Calculated properties

compound, space group, system, functional, remark, result, measured
Cu2Au3Sn, P1, -, DFT-r2SCAN, "doubtful: the cells may differ in a second way, such as a distortion that only some of them made, so their differences needn't come from the stated change", reflectance at 589 nm 68.79 %; optical constant n at 589 nm 1.920; extinction coefficient at 589 nm 4.011; optical constant n at 193 nm 1.326; extinction coefficient at 193 nm 1.741, -
Mg2ZnBN3, I4/mmm, -, DFT-PBEsol, -, reflectance at 589 nm 18.55 %; optical constant n at 589 nm 2.506; extinction coefficient at 589 nm 0.122; optical constant n at 193 nm 2.361; extinction coefficient at 193 nm 0.931, -
Y8CoAg2, "C2/m, #12", -, DFT-r2SCAN, -, reflectance at 589 nm 50.81 %; optical constant n at 589 nm 2.624; extinction coefficient at 589 nm 2.864; optical constant n at 193 nm 1.081; extinction coefficient at 193 nm 1.472, -
NaGaO2 (sodium gallate), "I-42d, #122", "Mg on the Na site (Mg_Na), 1 out of 8", DFT-r2SCAN, -, reflectance at 589 nm 2.181 %; optical constant n at 589 nm 1.344; extinction coefficient at 589 nm 0.040; optical constant n at 193 nm 1.699; extinction coefficient at 193 nm 0.432, -
galena (lead(II) sulfide), "Fm-3m, #225", -, DFT-r2SCAN, -, reflectance at 589 nm 44.01 %; optical constant n at 589 nm 4.861; extinction coefficient at 589 nm 0.616; optical constant n at 193 nm 0.917; extinction coefficient at 193 nm 1.525, refractive index 3.91
ScFeSi, "P-62m, #189", -, OFR2, -, reflectance at 589 nm 52.36 %; optical constant n at 589 nm 4.117; extinction coefficient at 589 nm 2.895; optical constant n at 193 nm 1.690; extinction coefficient at 193 nm 2.149, -
Ba2SnTeS6, Pmn21, -, mBEEF, -, reflectance at 589 nm 28.50 %; optical constant n at 589 nm 3.269; extinction coefficient at 589 nm 0.253; optical constant n at 193 nm 1.933; extinction coefficient at 193 nm 1.773, -
Th3As4, I-43d, "Sn substituting for As, 1 in 16", DFT-r2SCAN, -, reflectance at 589 nm 42.69 %; optical constant n at 193 nm 1.703; extinction coefficient at 193 nm 2.611, -
CdSe, P42/mnm, -, revTPSS, "doubtful: the k-mesh, or the interpolation on it, may be too coarse", reflectance at 589 nm 22.09 %; optical constant n at 589 nm 2.729; extinction coefficient at 589 nm 0.325, CdSe (P63mc): refractive index 2.42 (beyond 8 um)
V8Ga2PbSi, "I4/mmm, #139", -, DFT-PBEsol, -, reflectance at 589 nm 55.28 %; optical constant n at 589 nm 4.376; optical constant n at 193 nm 1.607; extinction coefficient at 193 nm 2.527, -
Pt4CoCuAl6, I4/mmm, -, r2SCAN-L, -, reflectance at 589 nm 51.22 %; optical constant n at 589 nm 2.702; extinction coefficient at 589 nm 2.908; optical constant n at 193 nm 1.956; extinction coefficient at 193 nm 1.922, -
V2AgS4, "Imm2, #44", -, DFT-PBEsol, -, reflectance at 589 nm 40.86 %; optical constant n at 589 nm 3.751; extinction coefficient at 589 nm 1.673; optical constant n at 193 nm 1.402; extinction coefficient at 193 nm 1.711, -